Computed values

[HSEsol] Sn2HgMgP4 (I-4, No. 82): calculated VBM–CBM gap = 1.2 eV
[SevenNet-l3i5 (machine-learned potential)] Mo9TiZr2 (Immm, No. 71): formation enthalpy = -0.1 eV/atom
[HSE03] Cu2Ru2Co3 (C2/m, No. 12): calculated VBM–CBM gap = 0.0 eV
[r²SCAN+rVV10] InCu2Y2 (P4/mbm, No. 127), +2.4% strain applied along the [110] axis: electronic density of states near the Fermi level (within about 0.2 eV) = 0.726 states/eV per atom, stress along the uniaxial loading direction (positive for tension) = 2.020 GPa
[r²SCAN+D3(BJ)] HgF (I4/mmm, No. 139), 1.5 GPa: softest optical mode frequency at q = 0 (negative if unstable) = 43.87 cm⁻¹
[DFT (LDA)] NiPtCo4 (P-6m2, No. 187): formation enthalpy = 0.1 eV/atom
[DFT (r2SCAN)] Hg3SnSe4 (I-42m, No. 121), +1% strain applied along the [100] axis: calculated VBM–CBM gap = 0.3 eV
[GW (G0W0 from PBEsol)] GaBN2 (R3m, No. 160): calculated VBM–CBM gap = 4.1 eV
[DFT (r2SCAN)] Zn5Mg (P-62m, No. 189), at the lattice parameters of AuZn5: mean NN distance = 2.686 Å, average nearest-neighbor distance at the 12-coordinate Mg site = 2.778 Å
[mBEEF] In5PSb4 (I-4, No. 82), 3 GPa: average volume per atom = 31 Å³/atom
[hybrid DFT (HSE06)] InSb (Pmna, No. 53), +3% [001] uniaxial strain, lateral dimensions fixed: electronic density of states near the Fermi level (within about 0.4 eV) = 0.475 states/eV per atom, stress along the uniaxial loading direction (positive for tension) = 2.749 GPa
[PET-OMat-S (machine-learned potential)] Mo3Ir2NiSi3 (P3m1): bulk modulus = 183 GPa